First-principles data

| Compound | Symmetry | System | Functional | Remark | Result |
|---|---|---|---|---|---|
| H-terminated Ge(100)-(2×1), one H per dimer atom, after substituting Br for 6.3 H per nm² | - | 1.28 nm² cell | r2SCAN+rVV10 | - | mean Bader charge (added Br bonded to 1 Ge) -0.42 e; mean Br-Ge bond length (added Br bonded to 1 Ge) 2.302 Å |
| Rh | Fm-3m | Ru-O pair (Ru on Rh's site and interstitial O), 108-site supercell, 3.19 Å apart, sharing 2 host neighbours, O beside 4 Rh | DFT (r2SCAN) | not checked against measurements | binding energy (positive if they attract) -0.069 eV |
| antiparallel bilayer of CdI2-type ZnBr2 on PtSe2 midway between AbC AcB and AbC BaC stacking | - | sites lettered from the bottom, anions in capitals, strained to a common lattice | r2SCAN+rVV10 | not checked against measurements | energy relative to AbC AcB stacking 10.56 meV per unit cell; interlayer spacing between the facing atomic planes 3.360 Å; electrostatic potential step (vacuum above minus below) 157.4 mV |
| Ni-Al compound Ni2Al3 | P-3m1, No. 164 | vacancy-mediated migration of Sn, on Al's site, paired with a vacancy of Al, rich limits set by the pure elements or spontaneous vacancies, ignoring other compounds | PBEsol on r2SCAN geometries | the same calculation in r2SCAN missed its lab check; an upper bound; diffusion in real samples may be far faster | activation energy of diffusion with equilibrium vacancies (Ni-rich) 2.62 eV; activation energy of diffusion with equilibrium vacancies (Al-rich) 3.66 eV |
| O_i near the a-HfO2/a-InGa3Zn2O8 interface | - | 6.3 Å into the amorphous InGa3Zn2O8 from interface 1, bonded to 1 Ga + 1 O at charge +1, bonded to 1 Ga + 1 In + 2 Zn at charge -2, Fermi level at the VBM of amorphous InGa3Zn2O8, against O2 molecules | hybrid DFT (HSE06) | one site in one model; includes a wider rearrangement of the stack; the defect moves or rebonds away from this site; not converged with the cell's size; its depth differs with its charge; not checked against measurements | formation energy (charge -1) 3.57 eV |
| quartz (SiO2) | P3221, No. 154 | complex formed by a substitutional F impurity at the O site and a substitutional Hf impurity at the Si site, charge 0, spin 1/2, about C1 symmetry, nucleus: O with 2 Si at 1.61 to 1.62 Å, 1.61 Å from the atom with the most spin | hybrid DFT (HSE06) | this charge is never the stable one | principal ¹⁷O hyperfine value (smallest in size) -22.5 MHz; principal ¹⁷O hyperfine value (middle in size) -22.8 MHz; principal ¹⁷O hyperfine value (largest in size) -38.0 MHz; core-polarization part of the isotropic ¹⁷O hyperfine coupling 3.39 MHz |
| dimer-reconstructed Si(100)-(2×1) surface, each dimer atom capped by one H, after uptake of 2.5 HF nm⁻² | - | 1.18 nm² cell | r2SCAN+rVV10 | a rebuilt layer, which a real surface needn't reach; this method missed its lab check on level shifts | highest occupied level of the slab's upper half (relative to vacuum) -5.64 eV; lowest unoccupied level of the slab's upper half (relative to vacuum) -4.04 eV |
| In-Ga-Zn oxide (amorphous, 3:1:1 metal atomic ratio) | - | Ga atom (bonded to 3 O; to 4 O without the defect; 3.12 Å from the defect) at interstitial H (charge -1; as a hydroxyl; nearest metals In at 2.7 Å, In at 2.7 Å, In at 2.7 Å, In at 2.8 Å and Ga at 3.1 Å) | DFT (r2SCAN) | not checked against measurements; a learned potential made the glass; metals trap two of the electrons, and in HSE06 such forms are almost never as stable as charge +1; includes a lasting rearrangement of the glass; without the cell's charged background, about 0.2 eV higher per unit of positive charge; with the core hole its sign may differ | initial-state Ga 1s binding-energy shift (relative to its element's mean in the defect-free film) 0.45 eV; initial-state Ga 1s binding-energy shift (relative to the same atom without the defect) 0.83 eV |
| P at the coincidence-site interface formed by Cu(111) and 3C-SiC(-1-1-1) with C termination | - | one solute atom per 0.72 nm², matched at 13:9 surface cells, rotated by 13.9°, SiC strained by -1.4% and -1.4% | DFT (PBEsol) | not checked against measurements; an idealized interface, with no sites tried inside the SiC | segregation energy from a substitutional site in bulk Cu (negative if bound) (most stable site) -0.82 eV |
| interface-adjacent O interstitial in the HfO2/GaN(0001) heterostructure | - | 0.3 Å into the GaN from interface 1, the Ga face, (0001), of GaN against HfO2, bonded to 1 Ga + 1 N at charge 0, bonded to 1 Ga + 2 Hf at charge -2 | hybrid DFT (HSE06) | one site in one model; a metastable level; the defect moves or rebonds away from this site; its depth differs with its charge; this method missed its lab check; includes rebonding | mass-weighted displacement ΔQ between the charge states (0/-1) 12.1 amu^½ Å |
| elementary step CH2CHCH* → C2H2* + CH2* on CoSi2(110) with mixed Co/Si termination | - | - | harmonic transition-state theory on RPBE//rev-vdW-DF2 | - | log10 of the forward rate constant in s⁻¹ (200 °C) -0.1; log10 of the forward rate constant in s⁻¹ (300 °C) 2.2; log10 of the forward rate constant in s⁻¹ (400 °C) 3.9; log10 of the backward rate constant in s⁻¹ (300 °C, per site at unit coverages) 1.9 |
| amorphous In-Ga-O with In:Ga = 1:1 | - | Ga atom (neighbours O at 1.84, 1.88 and 1.92 Å; H at 1.55 Å; nearest metal In at 3.02 Å; 1.55 Å from the defect) at interstitial H (charge -1; as H on metal; nearest metals Ga at 1.5 Å, In at 2.3 Å, Ga at 3.2 Å, In at 3.3 Å and Ga at 3.3 Å) | HSE06 ΔSCF on r2SCAN geometries | not checked against measurements; a learned potential made the glass; usually not the lowest form at this charge; without the cell's charged background, about 0.2 eV higher per unit of positive charge | core-level Ga 2p binding-energy shift (relative to its element's mean in the defect-free film) -0.09 eV |
| HfO2 (hafnium oxide) | Pca21, No. 29 | substitutional W impurity at the Hf site, charge +1, spin 1/2, about C1 symmetry, nucleus: W with 7 O at 1.93 to 2.20 Å, part of the defect and with the most spin | hybrid DFT (HSE06) | the electron may be partly the host's own | net spin on the atom (in its Voronoi cell) 0.759 electrons; net s spin on the atom (in its PAW sphere) 0.041 electrons; net p spin on the atom (in its PAW sphere) 0.003 electrons; net d spin on the atom (in its PAW sphere) 0.744 electrons |
| gaseous SnI4 | - | name: tin tetraiodide | binary-encounter-Bethe (BEB) theory on G0W0 levels//ωB97X-D3(BJ) | not checked against measurements | total electron-impact ionization cross section at 70 eV 25.1 Å²; total electron-impact ionization cross section at 100 eV 22.7 Å²; total electron-impact ionization cross section at 200 eV 16.2 Å²; total electron-impact ionization cross section at 500 eV 8.74 Å²; total electron-impact ionization cross section at 1000 eV 5.12 Å² |
| conversion of H3PO4 and Ge(OH)(GeH3)2(OGeH3) to P(O)(OH)2(OGe(OH)(GeH3)2) and GeH3(OH) in aqueous medium | - | undissociated molecules at 1 mol/L in pure water, no explicit solvent | ωB97M-V/C-PCM//B3LYP-D4 | checked against only a few measurements | Gibbs energy of reaction at 25 °C -11.2 kJ/mol |
| In-Ga-Zn oxide (amorphous, 1:1:4 metal atomic ratio) | - | O atom (neighbours Ga at 1.87 Å (which has 4 O), Zn at 2.00 Å (4 O), Zn at 2.07 Å (4 O), Zn at 2.15 Å (4 O); 3.15 Å from the defect) at an O vacancy (charge +2; the missing O was bonded to 1 In, 1 Ga and 2 Zn; nearest metals Zn at 2.6 Å, In at 2.6 Å, Ga at 2.7 Å, Zn at 2.8 Å and Ga at 3.2 Å) | HSE06 ΔSCF on r2SCAN geometries | not checked against measurements; a learned potential made the glass; without the cell's charged background, about 0.2 eV higher per unit of positive charge | core-level O 1s binding-energy shift (relative to its element's mean in the defect-free film) 0.74 eV |
| rutile SnO2 | P42/mnm | N on O's site next to N on O's site, charge +1, spin 1/2, about C1 symmetry, nucleus: Sn with 5 O at 2.05 to 2.10 Å and 1 N at 2.17 Å, 2.95 Å from the atom with the most spin | hybrid DFT (HSE06) | this charge is never the stable one; the isotropic part lacks core polarization | isotropic ¹¹⁹Sn hyperfine coupling a -450 MHz; axial ¹¹⁹Sn hyperfine coupling b (A∥ = a + 2b) -25.4 MHz |
| Si(001) with an overlayer of SiO2 (model 3) | - | Si vacancy with added 2 H (charge -1; spin moment 1 μB; 3.4 Å into the Si from the interface; nearest its centre are H at 1.0 Å, H at 1.0 Å and Si at 2.3 Å) in a stack | PBEsol on HSE06 geometries | atoms' shifts narrowly missed their lab check; one small model of the interface | initial-state Si 2p binding-energy shift caused by the defect (one atom 3.7 Å from the defect's centre, the higher in value of 2 sorts there) -0.25 eV; initial-state Si 2p binding-energy shift caused by the defect (one atom 3.8 Å from the defect's centre, the lower in value of 2 sorts there) -0.38 eV; initial-state Si 2p binding-energy shift caused by the defect (one atom 3.8 Å from the defect's centre, the higher in value of 2 sorts there) -0.31 eV; initial-state Si 2p binding-energy shift caused by the defect (mean over 2 atoms 4.0 Å from the defect's centre) -0.35 eV; initial-state O 1s binding-energy shift caused by the defect (one atom 4.0 Å from the defect's centre) -0.39 eV; initial-state Si 2p binding-energy shift caused by the defect (mean over 3 atoms 4.1 Å from the defect's centre) -0.37 eV |
| the reaction CH2CN* → CHCN* + H* on Hf/N-terminated HfN(100) | - | - | harmonic transition-state theory on r2SCAN+rVV10//rev-vdW-DF2 | the same calculation in rev-vdW-DF2 missed its lab check on barriers | log10 of the forward rate constant in s⁻¹ (200 °C) 1.5; log10 of the forward rate constant in s⁻¹ (300 °C) 3.5; log10 of the forward rate constant in s⁻¹ (400 °C) 4.9; log10 of the backward rate constant in s⁻¹ (300 °C, per site at unit coverages) 0.8 |
| N on O's site with added H near the interface of amorphous Al2O3 on amorphous InGa3Zn2O8 | - | 2.5 Å into the amorphous InGa3Zn2O8 from interface 1 | hybrid DFT (HSE06) | one site in one model; the passivant doesn't stay bonded at the defect | net spin moment (charge state +6) 0.00 μB |
| Ru | P63/mmc | ordered alloy with P on 1 of 16 Ru sites, neutral Ru15P cell of symmetry Pm, in tension along [0001], other stresses relaxed | DFT (r2SCAN) | run without spin, though a magnetic state lies lower at the highest stress; the cell distorts with no load, and only one orientation of that was followed | volume change (at 1% tensile strain) 0.5 %; volume change (at 2.5% tensile strain) 1.3 %; volume change (at 5% tensile strain) 2.8 %; volume change (at 7.5% tensile strain) 4.5 %; volume change (at 8.8% tensile strain) 5.3 %; volume change (at 10% tensile strain) 6.1 % |
| the reaction SiH2Cl2* → SiH2Cl* + Cl* on Si-terminated IrSi(011) (axes b < a < c) precovered with 5.1 F per nm² | - | 1.57 nm² cell | RPBE//rev-vdW-DF2 | only an estimate, as no saddle converged | reverse activation barrier from the separately adsorbed products 0.80 eV |
| a single Mn adatom at a close-packed step of Ir(100) | - | - | transition-state theory on PBEsol with r2SCAN+rVV10's prefactor | the same calculation in r2SCAN+rVV10 missed its lab check on barriers | rate per path of hopping along the step's foot (25 °C) 49 s⁻¹; rate per path of hopping along the step's foot (100 °C) 7800 s⁻¹; rate per path of hopping along the step's foot (250 °C) 2.5e+06 s⁻¹; rate per path of hopping along the step's foot (400 °C) 6.3e+07 s⁻¹ |
| GaP (gallium phosphide) | - | H interstitial defect, net spin 1 μB at charge 0 and 0 μB at charge -1, in a metastable form at charge 0 | DD-r2SCAN | one charge is never the lowest (negative U); such values missed their lab check | emission width at 0 K (electron capture at charge 0) 0.14 eV; emission width at 0 K (hole capture at charge -1) 0.15 eV |
| initially bare tetragonal SrTiO3(001), TiO2-ended, after replacing 2.5 O per nm² by 2 F each | - | 1.21 nm² cell | r2SCAN+rVV10 | - | mean Bader charge before the modification (surface Sr bonded to 1 F of the added atoms) 1.62 e; mean Bader charge after the modification (surface Sr bonded to 1 F of the added atoms) 1.63 e; mean length of the intact back bonds to O before the modification (surface Sr bonded to 1 F of the added atoms) 2.691 Å; mean length of the intact back bonds to O after the modification (surface Sr bonded to 1 F of the added atoms) 2.711 Å |
| substitutional Al on Mo sites at the MoSi2(110)/TaN(0001) interface (tetragonal MoSi2, N-terminated WC-type TaN) | - | most stable site, one solute atom per 0.71 nm², matched at 4:9 surface cells, rotated by 0.1°, TaN strained by 2.8% and 2.5% | DFT (r2SCAN) | an idealized interface, with no sites tried inside the TaN; a lower, rearranged form isn't counted; may not be fully relaxed | shortest Al-N distance from the solute 1.91 Å; Bader charge of the Al solute 2.09 e; Hirshfeld magnetic moment of the Al solute 0.01 μB; Voronoi volume of the Al solute 13.0 Å³ |
| Hf(CH3NCH2)(ads) → Hf(ads) + CH3NCH2(ads) on HfSi(210) (b < c < a), Si termination | - | - | rev-vdW-DF2 | this method missed its lab check; the saddle has no imaginary mode on a rigid slab | activation barrier from the adsorbed reactant 1.27 eV |
| wurtzite GaN | P63mc | B on Ga's site next to O on N's site, charge +1, Cs symmetry, local vibrational mode: the 4th highest of 10, in a phonon gap | DFT (r2SCAN) | its lab check passed, but had no case like this | harmonic wavenumber 524 cm-1; harmonic wavenumber (¹⁸O in place of ¹⁶O at the defect's O) 507 cm-1 |
| Mg/Ti co-substituted wurtzite AlN with cation-site fractions of 16.7% Mg and 16.7% Ti | - | (0001) film at 0% biaxial strain, one quasi-random Al32Mg8Ti8N48 cell, lowest unconstrained path found for polarization reversal in 48 formula units | DFT (LDA) | not checked against measurements | switching barrier 66.8 meV per formula unit |
| sulfur diffusion along the coincidence-site-lattice interface between iridium (111) and nitrogen-terminated TiN(111) | - | matched at 16:13 surface cells, rotated by 13.9°, TiN strained by 0.8% and 0.8% | RPBE | the same calculation in r2SCAN missed its lab check; an idealized interface | energy of the substitutional S above the most stable state of S there 0.06 eV; energy of the pair of substitutional S and a vacancy on Ir sites above the most stable state of S there 0.23 eV; energy of the S interstitial or interstitialcy above the most stable state of S there 0.00 eV |
| Zn_Al defect near the interface between amorphous Al2O3 and the amorphous InGaZn4O7 beneath it | - | 5.1 Å into the amorphous Al2O3 from interface 2, at a site bonded to 5 O, Fermi level at the VBM of amorphous InGaZn4O7, against hcp Zn and fcc Al | DFT (r2SCAN) | one site in one model; not checked against measurements | formation energy (charge 0) 5.70 eV; formation energy (charge -1) 6.05 eV |
| Al replacing Si at the CoSi2(111)/w-AlN(000-1) coincidence interface (Si-terminated CoSi2, N-terminated AlN) | - | one solute atom per 1.10 nm², matched at 9:13 surface cells, rotated by 13.9°, AlN strained by 0.7% and 0.7% | RPBE | not checked against measurements; an idealized interface, with no sites tried inside the AlN | segregation energy from a substitutional site in bulk CoSi2 (negative if bound) (most stable site) -0.73 eV |